| Formula | System | Method | Remark | Result |
|---|---|---|---|---|
| Y,Sc-codoped polar orthorhombic (Pca2_1) Hf₀.₅Zr₀.₅O₂ with Y on 3.12% and Sc on 3.12% of the cation sites and compensating vacancies on 1.56% of the O sites | fully relaxed, one Hf₁₅Zr₁₅YScO₆₃ SQS, uniform switching through the tetragonal P4_2/nmc structure | r2SCAN+rVV10 | not checked against measurements | polarization reversal barrier 47.1 meV per formula unit; energy difference between the reversed and initial states at fixed dopant positions 9.8 meV per formula unit; spontaneous polarization Ps (half the switched charge along c) 49.6 μC cm⁻² |
| polar orthorhombic (Pca21) ZrO2 with Sn on 25% of the cation sites | stress-free, one quasi-random Zr24Sn8O64 cell, uniform polarization reversal with oxygen crossing the cation planes, through Pbcm | DFT-r2SCAN | not checked against measurements | polarization reversal barrier 162.3 meV per formula unit; energy difference between the reversed and initial states at fixed dopant positions 1.6 meV per formula unit; spontaneous polarization Ps (half the switched charge along c) 88.3 μC cm⁻² |
| Gd,Sc-codoped polar orthorhombic (Pca2_1) HfO₂ with Gd on 6.25% and Sc on 6.25% of the cation sites and compensating vacancies on 3.12% of the O sites | fully relaxed, one Hf₂₈Gd₂Sc₂O₆₂ SQS, uniform switching through the tetragonal P4_2/nmc structure | HSE06 on r2SCAN+rVV10 geometries | not checked against measurements | polarization reversal barrier 45.5 meV per formula unit |
| polar orthorhombic (Pca21) HfO2 with Ce on 18.8% of the cation sites | stress-free, one quasi-random Hf26Ce6O64 cell, uniform polarization reversal with oxygen crossing the cation planes, through Pbcm | DFT-r2SCAN | not checked against measurements | polarization reversal barrier 157.3 meV per formula unit; energy difference between the reversed and initial states at fixed dopant positions 1.1 meV per formula unit; spontaneous polarization Ps (half the switched charge along c) 74.3 μC cm⁻² |
| polar orthorhombic (Pca21) HfO2 with Ti on 12.5% of the cation sites | stress-free, one quasi-random Hf28Ti4O64 cell, uniform polarization reversal with the polar and spacer layers swapping roles | DFT-r2SCAN | not checked against measurements | polarization reversal barrier 27.2 meV per formula unit; energy difference between the reversed and initial states at fixed dopant positions -1.0 meV per formula unit; spontaneous polarization Ps (half the switched charge along c) 49.7 μC cm⁻² |
| wurtzite-structure ZnO containing 4.17 at.% lithium and 4.17 at.% indium relative to total cations | 0 GPa, one Zn₄₄Li₂In₂O₄₈ quasirandom supercell, spatially uniform +P to −P switching through P6_3/mmc | r2SCAN+rVV10 | not checked against measurements | polarization reversal barrier 88.1 meV per formula unit; energy difference between the reversed and initial states at fixed dopant positions 0.5 meV per formula unit; spontaneous polarization Ps (half the switched charge along c) 84.0 μC cm⁻² |
| wurtzite-structure GaN containing 4.17 at.% magnesium and 4.17 at.% hafnium relative to total cations | zero stress, one Ga₄₄Mg₂Hf₂N₄₈ SQS supercell, best unconstrained minimum-energy path found for switching 48 f.u. | DFT-PBEsol | not checked against measurements | polarization reversal barrier 107.2 meV per formula unit |
| polar orthorhombic (Pca21) HfO2 with Al on 6.25% of the cation sites and compensating vacancies on 1.56% of the O sites | (111) film at -2% biaxial strain, one quasi-random Hf30Al2O63 cell, uniform polarization reversal with the polar and spacer layers swapping roles | r2SCAN+rVV10 | not checked against measurements; the polar phase is strongly distorted; the saddle didn't fully converge; the band's highest image may be no saddle | polarization reversal barrier 28.9 meV per formula unit |
| Hf₀.₅Zr₀.₅O₂:La (Pca2₁, 6.25% cation-site substitution, 1.56% of O sites vacant for charge balance) | Hf₁₅Zr₁₅La₂O₆₃ SQS (one configuration), (111) film strained biaxially by +1%, collective polarization reversal with role reversal of polar and spacer layers | r2SCAN+rVV10 | not checked against measurements | polarization reversal barrier 44.7 meV per formula unit; energy difference between the reversed and initial states at fixed dopant positions 24.4 meV per formula unit; spontaneous polarization Ps (half the switched charge along c) 43.7 μC cm⁻²; out-of-plane spontaneous polarisation 25.1 μC cm⁻² |
| polar orthorhombic (Pca21) Hf0.5Zr0.5O2 with Gd on 6.25% of the cation sites and compensating vacancies on 1.56% of the O sites | (111) film at -3% biaxial strain, one quasi-random Hf15Zr15Gd2O63 cell, uniform polarization reversal with the polar and spacer layers swapping roles | DFT (LDA) | not checked against measurements | polarization reversal barrier 34.4 meV per formula unit; energy difference between the reversed and initial states at fixed dopant positions 22.9 meV per formula unit; spontaneous polarization Ps (half the switched charge along c) 55.5 μC cm⁻² |
| wurtzite ZnO with Mg on 16.7% of the cation sites | (0001) film at 0% biaxial strain, one quasi-random Zn40Mg8O48 cell, uniform polarization reversal through the layered hexagonal structure | HSE06 on r2SCAN+rVV10 geometries | not checked against measurements | polarization reversal barrier 260.6 meV per formula unit |
| polar orthorhombic (Pca21) ZrO2 with Ce on 12.5% of the cation sites, with the dopants filling adjacent cation planes in turn, normal to the polar phase's a axis | stress-free, Zr28Ce4O64 cell, lowest unconstrained path found for polarization reversal in 32 formula units | HSE06 on r2SCAN+rVV10 geometries | not checked against measurements | polarization reversal barrier 22.2 meV per formula unit |
| wurtzite-structure Al₀.₇₅Sc₀.₂₅N containing 2.08 at.% zinc and 2.08 at.% silicon relative to total cations | 0 GPa, one Al₃₄Sc₁₂SiZnN₄₈ quasirandom supercell, spatially uniform +P to −P switching through P6_3/mmc | r2SCAN+rVV10 | not checked against measurements | polarization reversal barrier 127.4 meV per formula unit; energy difference between the reversed and initial states at fixed dopant positions 7.5 meV per formula unit; spontaneous polarization Ps (half the switched charge along c) 118.2 μC cm⁻² |
| HfO₂, polar orthorhombic phase (Pca21) | biaxial strain -3% in the (011) film plane, domain-wall-free polarization switching through the t-phase | DFT-PBEsol | not checked against measurements | polarization reversal barrier 62.1 meV per formula unit; spontaneous polarization Ps (half the switched charge along c) 60.0 μC cm⁻² |
| HfO₂:Cd (Pca2₁, 3.12% cation-site substitution, 1.56% of O sites vacant for charge balance) | unstressed, one Hf₃₁CdO₆₃ SQS, uniform polarization inversion, SA-type oxygen displacement across the cation planes, Pbcm structure on the path | r2SCAN+rVV10 | not checked against measurements | polarization reversal barrier 164.5 meV per formula unit; energy difference between the reversed and initial states at fixed dopant positions 0.0 meV per formula unit; spontaneous polarization Ps (half the switched charge along c) 66.0 μC cm⁻² |
| polar Pca2₁ phase of Hf₀.₅Zr₀.₅O₂ with 3.12 cat.% Gd and F on 1.56% of anion sites | stress-free boundary conditions, one quasirandom Zr₁₆Hf₁₅GdO₆₃F simulation cell, whole-cell polarization switching that swaps polar and spacer layers | DFT-PBEsol | not checked against measurements; another path to the same state is lower | polarization reversal barrier 97.5 meV per formula unit |
| wurtzite AlN with La on 16.7% of the cation sites | (0001) film at +2% biaxial strain, one quasi-random Al40La8N48 cell, lowest unconstrained path found for polarization reversal in 48 formula units | DFT-PBEsol | not checked against measurements | polarization reversal barrier 34.3 meV per formula unit |
| o-ZrO₂:Ge (Pca2₁, 6.25% of cations) with the dopants filling successive neighbouring cation planes stacked along [010] | stress-free conditions, Zr₃₀Ge₂O₆₄ computational cell, concerted polarization reversal of the whole cell via the tetragonal state | r2SCAN+rVV10 | not checked against measurements; the path passes a structure below both polar states | polarization reversal barrier 2.1 meV per formula unit |
| polar orthorhombic (Pca21) Hf0.5Zr0.5O2 with Lu on 12.5% of the cation sites and compensating vacancies on 3.12% of the O sites | stress-free, one quasi-random Hf14Zr14Lu4O62 cell, uniform polarization reversal with oxygen crossing the cation planes, through Pbcm | DFT-PBEsol | not checked against measurements | polarization reversal barrier 166.0 meV per formula unit; energy difference between the reversed and initial states at fixed dopant positions 13.8 meV per formula unit; spontaneous polarization Ps (half the switched charge along c) 70.4 μC cm⁻² |
| wurtzite GaN doped with 16.7% Sc on the cation sites | (0001) thin film, in-plane biaxial strain +2%, one Ga₄₀Sc₈N₄₈ quasirandom supercell, homogeneous ferroelectric switching along the path through the planar h-BN-like configuration | DFT-r2SCAN | not checked against measurements | polarization reversal barrier 350.0 meV per formula unit; energy difference between the reversed and initial states at fixed dopant positions 0.1 meV per formula unit |
| wurtzite GaN doped with 16.7% Lu on the cation sites | (0001) thin film, in-plane biaxial strain +3%, one Ga₄₀Lu₈N₄₈ quasirandom supercell, homogeneous ferroelectric switching along the path through the planar h-BN-like configuration | r2SCAN+rVV10 | not checked against measurements | polarization reversal barrier 315.7 meV per formula unit; energy difference between the reversed and initial states at fixed dopant positions 0.1 meV per formula unit; spontaneous polarization Ps (half the switched charge along c) 109.9 μC cm⁻² |
| polar Pca2₁ phase of HfO₂ with 12.5 cat.% La and F on 6.25% of anion sites | zero stress, one Hf₂₈La₄O₆₀F₄ SQS supercell, best unconstrained minimum-energy path found for switching 32 f.u. | r2SCAN+rVV10 | not checked against measurements | polarization reversal barrier 55.6 meV per formula unit |
| wurtzite Al0.67Sc0.33N with Ge on 6.25% of the cation sites and compensating vacancies on 2.08% of the cation sites | stress-free, one quasi-random Al28Sc16Ge3N48 cell, lowest unconstrained path found for polarization reversal in 48 formula units | DFT-PBEsol | not checked against measurements | polarization reversal barrier 59.7 meV per formula unit |
| wurtzite-structure AlN containing 16.7 at.% magnesium and 8.33 at.% tantalum relative to total cations | (0001) film, in-plane biaxial strain +1%, a single quasi-random Al₃₆Mg₈Ta₄N₄₈ configuration, best (lowest) unconstrained path found for reversing P in 48 f.u. | DFT (LDA) | not checked against measurements | polarization reversal barrier 77.2 meV per formula unit |